Calculated properties

Compound  Symmetry  Case  Functional  Remark  Result
magnesium monoxide  Fm-3m  H_i, lowest-energy configuration for each charge state  HSE06  not checked against measurements  V_rel (q = +1, EF = VBM) 4.8 Å^3; relaxation volume ΔV_rel of the +1 charge state, Fermi energy at the conduction band edge 15.1 Å^3; dΔE_f/dε for (001) in-plane biaxial strain (positive in tension), q = +1, εF = 0 at the VBM -68 meV/%; minimum ∂E_form/∂ε over orientations, uniaxial tension along [110] with lateral relaxation, charge state +1, Fermi level at Ev -51 meV/%; max. dE_f/dε over orientations (uniaxial stress ∥ [110], tensile ε > 0, q = +1, EF = E_VBM) -13 meV/%
rearranged form of α-cristobalite SiO2(101) with NH2  -  recoil ejection of O from the surface, kick along the outward normal to the O atom, which has 2 O-Si bonds to the surface and lies 2.29 Å below the highest atom, 1.63 nm² cell at 0 K, one trajectory after a recoil of 12.33 eV  r²SCAN molecular dynamics  -  restoring force on the oxygen atom at t = 56.78 fs 0.25 eV/Å; restoring force on the oxygen atom at t = 70.28 fs 0.03 eV/Å; restoring force on the oxygen atom at t = 83.78 fs 0.06 eV/Å
clean Ru(0001)  -  (cyclopentadienyl)tris(dimethylamido)hafnium adsorbed on a full inhibitor layer of methanesulfonic acid (bound by MeSO3H → CH3SO3* + ½ H2; 5.7 per nm²), less one molecule per cell,, surface cell area 1.57 nm²  transition-state theory on optB88-vdW//r²SCAN+rVV10  not checked against measurements; with estimated vibrations  decadic logarithm of the molecular desorption rate constant in s⁻¹ at 150 °C 10.1; decadic logarithm of the molecular desorption rate constant in s⁻¹ at 250 °C 11.8; decadic logarithm of the molecular desorption rate constant in s⁻¹ at 350 °C 13.0
wurtzite Al0.67Sc0.33N with Be on 2.08% of the cation sites and O on 2.08% of the anion sites  -  stress-free, one quasi-random Al31Sc16BeN47O cell, uniform polarization reversal through the layered hexagonal structure  LDA  the same calculation in r2SCAN+rVV10 missed its lab check; real films switch at far lower fields  Ec,int from the path's maximum slope, forward direction 7.9 MV/cm; homogeneous-switching coercive field from the path's steepest slope, backward 8.8 MV/cm
the gas-phase dissociative ionization e⁻ + CHBr2 → CHBr + Br⁺ + 2 e⁻  -  -  PBE0-D3(BJ)//ωB97X-D3(BJ)  not checked against measurements; a ground state's spin is unsure  0 K thermochemical threshold energy 15.03 eV
aqueous [RhCl2(H2O)4]⁺  -  octahedral, singlet  ωB97M-V/SMD//B3LYP-D4 with no outer waters  -  highest occupied MO energy -10.165 eV; E_LUMO (possibly a diffuse state) -0.680 eV; solvation energy ΔE_solv in implicit solvent -364.3 kJ/mol; dipole moment (origin at the center of mass) 11.55 D
amorphous-phase InGaZnO4  -  O atom (bonded to 1 In, 1 Ga and 1 Zn; 3.41 Å from the defect) at an O vacancy (charge 0; the missing O was bonded to 1 In, 1 Ga and 1 Zn; nearest metals Zn at 1.7 Å, Ga at 1.7 Å, In at 2.5 Å, Ga at 2.6 Å and In at 2.9 Å)  HSE06 on r²SCAN geometries  such values missed their lab check; a learned potential made the glass; includes a lasting rearrangement of the glass  NQCC C_Q for ¹⁷O -2.79 MHz
amorphous phase of In-Ga-Zn-O with 4:2:3 cation stoichiometry  -  O atom (bonded to 3 In; to 3 In and 1 Zn without the defect; 2.57 Å from the defect) at an O vacancy (charge +2; the missing O was bonded to 1 In, 1 Ga and 2 Zn; nearest metals Zn at 2.1 Å, In at 2.5 Å, Ga at 2.6 Å, Zn at 2.7 Å and Zn at 3.5 Å)  r2SCAN  not checked against measurements; a learned potential made the glass; includes a lasting rearrangement of the glass; without the cell's charged background, about 0.2 eV higher per unit of positive charge; with the core hole its sign may differ  initial-state O 1s core-level binding energy shift relative to the O average in the defect-free film 0.09 eV; initial-state O 1s core-level shift (CLS) from the same atom's binding energy in the pristine structure 0.06 eV